Within MACE-MPA-0 (machine-learned potential), Co5Pt4Ni (P3m1) is found to have a G_Hill of 71.67 GPa, a Young's modulus (Voigt–Reuss–Hill average) of 193.8 GPa, an elastic stiffness constant C11 of 380.1 GPa, an elastic stiffness constant C12 of 174.6 GPa, an elastic stiffness constant C13 of 135.9 GPa and an elastic stiffness constant C33 of 327.4 GPa. Ag7Zn3 (C2/m) (-3% isotropic strain within the (001) plane) was studied in DFT-r2SCAN, where its unit-cell parameter a equals 9.266 Å, its unit cell dimension b equals 2.797 Å, its unit cell dimension c equals 12.65 Å, its mass density equals 9.837 g/cc, its mean NN distance equals 2.747 Å and its shortest Ag–neighbor distance in the first coordination shell equals 2.733 Å.